Calculations on the reaction CH3CH(CH2)NCHCNC(CH2)CH2* + O* → CH3CH(CH)NCHCNC(CH2)CH2* + OH* on the Ni(111) surface with rev-vdW-DF2 yield a C-H distance in the transition state (breaking bond) of 1.44 Å, a H-O distance in the transition state (forming bond) of 1.28 Å, a magnitude of the transition state's imaginary frequency (rigid slab) of 1564 cm-1, a net Bader charge on the adsorbate in the transition state of -1.89 e and a zero-point correction to the forward barrier of -0.14 eV. With rev-vdW-DF2, we obtain for the reaction RhCp(CO)2* + O* → Rh(cyclo[CCHCHCHCH])(CO)2* + OH* on Rh(111) precovered with 5.1 O per nm² (1.57 nm² cell) a C-H distance in the transition state (breaking bond) of 1.48 Å, a H-O distance in the transition state (forming bond) of 1.12 Å, a magnitude of the transition state's imaginary frequency (rigid slab) of 896 cm-1, a net Bader charge on the adsorbate in the transition state of -0.64 e and a zero-point correction to the forward barrier of -0.18 eV. Calculations on the reaction CH3N(CH3)CHCN(CH3)CH3* → CH3N(CH2)CHCN(CH3)CH3* + H* on Co(0001) with rev-vdW-DF2 yield a C-H distance in the transition state (breaking bond) of 1.50 Å, a magnitude of the transition state's imaginary frequency (rigid slab) of 969 cm-1, a net Bader charge on the adsorbate in the transition state of -0.66 e and a zero-point correction to the forward barrier of -0.17 eV. With rev-vdW-DF2, we obtain for the reaction Ti(CH3CH(CH3)O)2* → Ti(CH3CH(CH3)O)(CH3C(CH3)O)* + H* on Al-terminated Al3Ti(110) (remark: the barrier may be too low, as DFT didn't follow the whole path) a C-H distance in the transition state (breaking bond) of 1.59 Å, a magnitude of the transition state's imaginary frequency (rigid slab) of 893 cm-1, a net Bader charge on the adsorbate in the transition state of -0.95 e and a zero-point correction to the forward barrier of -0.16 eV. Calculations on the reaction CH3CH* + O* → CH2CH* + OH* on the Ru(0001) surface with rev-vdW-DF2 yield a C-H distance in the transition state (breaking bond) of 1.43 Å, a H-O distance in the transition state (forming bond) of 1.33 Å, a magnitude of the transition state's imaginary frequency (rigid slab) of 1541 cm-1, a net Bader charge on the adsorbate in the transition state of -1.10 e and a zero-point correction to the forward barrier of -0.15 eV. With rev-vdW-DF2, we obtain for the reaction Mo((CH3)3CN)2(N(CH3)2)2* → Mo(CH3C(CH2)(CH3)N)((CH3)3CN)(N(CH3)2)2* + H* on Mo(321) a C-H distance in the transition state (breaking bond) of 1.52 Å, a magnitude of the transition state's imaginary frequency (rigid slab) of 1066 cm-1, a net Bader charge on the adsorbate in the transition state of -1.91 e and a zero-point correction to the forward barrier of -0.15 eV. With rev-vdW-DF2, we obtain for the reaction CH2C* + O* → CHC* + OH* on the W(110) surface (remark: a lower path, on which other bonds change too, may exist) a C-H distance in the transition state (breaking bond) of 1.53 Å, a H-O distance in the transition state (forming bond) of 1.18 Å, a magnitude of the transition state's imaginary frequency (rigid slab) of 1251 cm-1, a net Bader charge on the adsorbate in the transition state of -2.09 e and a zero-point correction to the forward barrier of -0.11 eV. With rev-vdW-DF2, we obtain for the reaction EtCpH* → (EtCp)* + H* on Ni/Si-terminated NiSi(010) (axes b < a < c) (EtCpH: 1-ethylcyclopentadiene) a C-H distance in the transition state (breaking bond) of 1.67 Å, a magnitude of the transition state's imaginary frequency (rigid slab) of 729 cm-1, a net Bader charge on the adsorbate in the transition state of -1.49 e and a zero-point correction to the forward barrier of -0.18 eV. Calculations on CH3CHCHC* → CH3CCHC* + H* on Co/Si-terminated CoSi(100) with rev-vdW-DF2 yield a C-H distance in the transition state (breaking bond) of 1.75 Å, a magnitude of the transition state's imaginary frequency (rigid slab) of 439 cm-1, a net Bader charge on the adsorbate in the transition state of -1.85 e and a zero-point correction to the forward barrier of -0.17 eV. Calculations on the reaction CH3CCH* → CH2CCH* + H* on Ru/Si-terminated CsCl-type RuSi(110) with rev-vdW-DF2 yield a C-H distance in the transition state (breaking bond) of 1.69 Å, a magnitude of the transition state's imaginary frequency (rigid slab) of 689 cm-1, a net Bader charge on the adsorbate in the transition state of -1.55 e and a zero-point correction to the forward barrier of -0.12 eV. With rev-vdW-DF2, we obtain for the reaction cyclo[CH2CH2CH2CH2CH]* → cyclo[CH2CH2CH2CHCH]* + H* on Al/Co-terminated CoAl(110) a C-H distance in the transition state (breaking bond) of 1.44 Å, a magnitude of the transition state's imaginary frequency (rigid slab) of 676 cm-1, a net Bader charge on the adsorbate in the transition state of -0.56 e and a zero-point correction to the forward barrier of -0.08 eV. With rev-vdW-DF2, we obtain for the reaction CH3CH2CH2CH2* → CH3CH2CHCH2* + H* on Ir(211) a C-H distance in the transition state (breaking bond) of 1.39 Å, a magnitude of the transition state's imaginary frequency (rigid slab) of 487 cm-1, a net Bader charge on the adsorbate in the transition state of -0.01 e and a zero-point correction to the forward barrier of -0.12 eV.